DFT results

amorphous Si3N4 with 4.3 NH2 and 4.3 NH per nm², tris(dimethylamino)silane adsorbed, 1.16 nm² cell by transition-state theory on HSE06-D3(BJ)//r²SCAN+rVV10 (remark: not checked against measurements; one patch of a glass that a learned potential made; the reference surface relaxed to a lower form; the slab has a lower form) -> Arrhenius parameter E_a of molecular desorption at 250 °C 0.81 eV, log10 of the first-order rate constant for molecular desorption in s⁻¹ at 150 °C 8.6, log10 of the first-order rate constant for molecular desorption in s⁻¹ at 250 °C 10.4, log10 of the first-order rate constant for molecular desorption in s⁻¹ at 350 °C 11.6, log10 of the first-order rate constant for molecular desorption in s⁻¹ at 450 °C 12.5
near-interface V_O, monoclinic HfO2(001) on amorphous SiO2, 6.2 Å into the amorphous SiO2 from interface 2, at a site bonded to 2 Si, Fermi level at the VBM of monoclinic HfO2, against O2 molecules by HSE06 (remark: one site in one model; includes a wider rearrangement of the stack; not checked against measurements) -> formation energy, charge state +1 3.38 eV
SiH/Ru(10-15), 1.35 nm² cell by optB88-vdW//rev-vdW-DF2 -> mean formation energy per adsorbate at 0.7 per nm², against SiH4(g) and H2(g) -2.31 eV, mean formation energy per adsorbate at 5.9 per nm², against SiH4(g) and H2(g) -2.06 eV, mean formation energy per adsorbate at 8.9 per nm², against SiH4(g) and H2(g) -1.83 eV, mean formation energy per adsorbate at 10.3 per nm², against SiH4(g) and H2(g) -1.78 eV, mean formation energy per adsorbate at 11.8 per nm², against SiH4(g) and H2(g) -1.72 eV, mean formation energy per adsorbate at 13.3 per nm², against SiH4(g) and H2(g) -1.51 eV
water-induced Ge–N bond breaking at an oxidized germanium nitride surface under aqueous conditions (cluster model: Ge(OH)3-NHGe(OH)3), 3 further explicit waters, in pure water, associative path by ωB97M-V/SMD//B3LYP-D4 (remark: this method missed its lab check) -> electronic energy of the post-reactive complex measured from the reactants at infinite separation -72.5 kJ/mol
short-circuited Pt(001)/KNbO3(001)/Pt(001) capacitor with a tetragonal P4mm film, 17 cation planes thick, ending in NbO2, fcc Pt strained to fit the film, abrupt single-domain model by TASK on r²SCAN+rVV10 geometries (remark: not checked against measurements; sensitive to the k-mesh; carriers spilled into the film in r2SCAN+rVV10, so barriers and fields reflect a pinned band edge, not the interface) -> through-thickness electric field in the film (positive along P, negative against it) -1.9 MV/cm
pristine W(110), reaction [C4H10O3P]H* + Ru(EtCp)2 → [C4H10O3P]Ru(EtCp)* + EtCpH (Ru(EtCp)2 = bis(ethylcyclopentadienyl)ruthenium) at a full inhibitor layer of butylphosphonic acid (bound by BuPO3H2 → PC4H10O3* + ½ H2; 5.4 per nm²), less one molecule per cell,, 1.48 nm² cell by r²SCAN+rVV10 (remark: not checked against measurements; from a constrained structure, not a true saddle; the reference layer relaxed to a lower form) -> E_TS relative to the separated reactants 5.32 eV, transition-state energy relative to the adsorbed state 5.89 eV
amorphous SiC:H with a hydrogen content of 42 at.% (simulation cell Si40C44H60), reaction Si-Si + H2 → Si-H + H-Si of one molecule with one Si-Si bond, at one 2.28 Å bond picked as typical, with the attacked Si bonded to 2 C and 2 Si, and the leaving Si to 3 C and 1 Si at angles of 103°, 112° and 117° to the bond, with the molecule beside it, before it reacts by r²SCAN+rVV10 (remark: the glass is a bond-switching model) -> attacked silicon to leaving silicon distance 2.28 Å, Si···H separation of the attacked centre and the guest molecule's attacking atom 5.30 Å, H···H distance (attacking atom of the molecule to transferred atom) 0.75 Å, distance between the leaving-group silicon and the transferring hydrogen 5.41 Å
bare RuAl(110), C atom (bonded to 3 H and Pt, and to 2 Ru of the surface) of intact adsorbed Pt(MeCp)Me3, coverage 1.00 per nm² by PBEsol ΔSCF on r²SCAN+rVV10 geometries (remark: its lab check passed, but had no case like this; partly dissociated, with a bond stretched by over 18%; at best metastable, as a reacted form is lower) -> C 1s binding energy (referenced to the Fermi level, calibrated to one measured line) 284.37 eV
a shorted capacitor of tetragonal (P4mm) PbTiO3 (001) between Pt(001) electrodes, 17 cation planes thick, ending in TiO2, fcc Pt strained to fit the film, abrupt single-domain model, with Zr in place of all the outermost cations at its top interface, polarized toward the top interface, at the interface that the polarization points away from by r²SCAN+rVV10 (remark: not checked against measurements) -> O(film)–Pt(electrode) contacts per unit interface area 13.3 per nm², shortest distance from a film oxygen atom to an electrode platinum atom 2.05 Å, avg. contact length, film O to electrode Pt 2.05 Å, Ti(film)–Pt(electrode) contacts per unit interface area 26.6 per nm², shortest distance from a film titanium atom to an electrode platinum atom 3.07 Å, avg. contact length, film Ti to electrode Pt 3.07 Å
gaseous PdH⁻, singlet, anion of: palladium monohydride by ωB97X-D3(BJ) -> Hirshfeld charge q(Pd) -0.60 e, Hirshfeld charge q(H) -0.40 e
Li2RhAl (F-43m), r2SCAN structure by r²SCAN with spin–orbit coupling + Boltzmann transport with a constant relaxation time (remark: the same calculation in r2SCAN missed its lab check on Hall coefficients for a constant mean free path; the mean Hall coefficient's sign depends on the scattering that is assumed) -> ordinary R_H (295 K, B → 0) 0.128 ×10⁻¹⁰ m³/C
otherwise H-terminated 4H-SiC(000-1), reaction H(g) + CH3* → CH4(g) (abstraction by a radical) at a surface C atom, a neighbouring C bears H, 0.98 nm² cell by HSE06-D3(BJ)//r²SCAN+rVV10 with a CCSD(T) cluster correction (remark: r2SCAN+rVV10 missed its lab check on barriers) -> barrier height ΔE‡ referenced to the adsorbed reactant state 1.24 eV, TS energy relative to isolated reactants 1.24 eV, transition-state energy relative to the adsorbed products 2.30 eV, overall energy barrier including desorption (largest rise from any state to a subsequent one) 1.24 eV
*MoBr4 + *Si → *MoBr3 + *SiBr on Mo(110) by optB88-vdW//rev-vdW-DF2 (remark: the same calculation in rev-vdW-DF2 missed its lab check; the barrier may be far too high, as the path may not begin at the reactant's lowest pose; only an estimate, as no saddle converged; a reactant or product has no intact minimum) -> transition-state energy relative to the separately adsorbed reactants 1.57 eV
electron-induced loss of a singly charged fluorine cation from gas-phase TaF3(OH) leaving neutral TaF2(OH) and 2 free electrons by PBE0-D3(BJ)//ωB97X-D3(BJ) (remark: not checked against measurements) -> thermodynamic energy threshold E_thr at 0 K 23.18 eV
clean Si(100)-p(2×2) surface with asymmetric dimers, Br atom (in Br3Si; bonded to Si; one of 3 alike) of reacted SiBr4 (split into Br3Si (on Si) and Br (on Si)), coverage 0.85 per nm² by r²SCAN ΔSCF on r²SCAN+rVV10 geometries (remark: not checked against measurements; other products may be lower) -> E_B(Br 3d5/2) − E_B(Br 3d5/2, Br bonded to Si in SiBr4 gas) -1.66 eV, initial-state component of the Br 3d5/2 binding energy shift with respect to Br bound to Si in gaseous SiBr4 -0.03 eV, final-state effect on the Br 3d5/2 core-electron binding energy shift from Br bonded to Si in gaseous SiBr4 -1.63 eV
amorphous InGaZnO4, O atom (bonded to 2 In and 1 Zn; 2.97 Å from the defect) at an O vacancy holding two H (charge 0; as two H on metals; the missing O was bonded to 3 In and 1 Zn; nearest metals In at 2.1 Å, In at 2.3 Å, Zn at 2.3 Å, In at 2.4 Å and Zn at 2.9 Å) by r²SCAN (remark: not checked against measurements; a learned potential made the glass; includes a lasting rearrangement of the glass; with the core hole its sign may differ) -> initial-state oxygen 1s core-electron binding energy minus its mean value in the film without defects -0.26 eV, initial-state O 1s core-level binding energy shift relative to the same atom in the defect-free structure 0.36 eV
NiSi2 (Fm-3m), averaged over orientations, single crystal with fully diffuse surfaces by PBEsol + a Boltzmann size-effect model (remark: not checked against measurements; its bulk resistivity comes from a calculation that missed its lab check) -> electrical resistivity as a 5 nm thin film at 295 K 23.8 μΩ cm, electrical resistivity as a 10 nm thin film at 295 K 17.6 μΩ cm, electrical resistivity as a 20 nm thin film at 295 K 14.2 μΩ cm, electrical resistivity as a 50 nm thin film at 295 K 12.1 μΩ cm
2H-Se2W, Au_W defect by r²SCAN+rVV10 with HSE06 band edges (remark: a charge may not be stable) -> lowest thermodynamically stable charge state -2 e
AlN (P63mc), I1 stacking fault on (0001), repeated every 47 Å by r²SCAN (remark: not checked against measurements) -> calculated reference band gap, defect-free bulk 4.906 eV
bare Cu(111), trichloro(cyclopentadienyl)hafnium adsorbed on a full inhibitor layer of butanethiol (bound by BuSH → C4H9S* + ½ H2; 6.1 per nm²), 1.48 nm² cell by r²SCAN+rVV10 (remark: not checked against measurements) -> adsorption energy for molecular (undissociated) adsorption, negative if favorable -0.36 eV
hydroxylated m-ZrO2(-111) with 4.5 × 10¹⁴ bridging OH/cm², reaction HfCpCl3 → Hf(C5H5)Cl2* + Cl* (HfCpCl3 = trichloro(cyclopentadienyl)hafnium), 1.33 nm² cell, gas at 10 Pa by transition-state theory on rev-vdW-DF2//r²SCAN+rVV10 (remark: this method missed its lab check on sticking probabilities; includes a rearrangement of the surface) -> Arrhenius activation energy at 250 °C, relative to the adsorbed state 0.77 eV, lg(k/s⁻¹) for the reaction starting from the adsorbed state, 250 °C 4.9, log10 of the forward rate per site in s⁻¹ at 250 °C, ignoring the reverse reaction 4.0
a-Al2O3 with a surface OH coverage of 7.2 per nm², reaction [C2H3O2]* + MoCl5 → Cl* + [C2H3O2]MoCl4* at a full inhibitor layer of acetic acid (bound by AcOH + OH* → C2H3O2* + H2O; 5.4 per nm²), 1.11 nm² cell, gas at 10 Pa by transition-state theory on HSE06-D3(BJ)//r²SCAN+rVV10 (remark: not checked against measurements; an unconfirmed saddle; one patch of a glass that a learned potential made; other bonds change too; the reference layer relaxed to a lower form; the slab has a lower form; with estimated vibrations) -> Arrhenius activation energy at 400 °C, relative to the adsorbed state 2.31 eV, lg(k/s⁻¹) for the reaction starting from the adsorbed state, 400 °C -4.1, log10(k_rev/s⁻¹) at 400 °C 3.9, log10 of the forward rate per site in s⁻¹ at 400 °C, ignoring the reverse reaction -11.1
*H2O + *F → *HF + *OH on Ir(111) by harmonic transition-state theory on RPBE//rev-vdW-DF2 (remark: the saddle is only one stage's, and another may be higher; DFT didn't follow the whole path) -> log10 of the forward rate constant in site⁻¹ s⁻¹ at 200 °C and unit coverages 11.3, log10 of the forward rate constant in site⁻¹ s⁻¹ at 300 °C and unit coverages 11.7, log10 of the forward rate constant in site⁻¹ s⁻¹ at 400 °C and unit coverages 11.9, 300 °C reverse rate constant per site at unit coverages, log10(k/s⁻¹) 12.7
Hf0.5Zr0.5O2 in the tetragonal P42/nmc structure with Mg replacing 6.25% of the cations, charge-balanced by vacancies on 3.12% of the O sites, clamped to the polar phase's (001) plane at -2% biaxial strain, in its own lowest orientation, one quasi-random Hf15Zr15Mg2O62 cell by LDA (remark: not checked against measurements) -> smallest of the three pseudocubic lattice parameters 4.902 Å, pseudocubic lattice parameter b_pc, with a_pc ≤ b_pc ≤ c_pc 5.063 Å, maximum pseudocubic lattice parameter 5.106 Å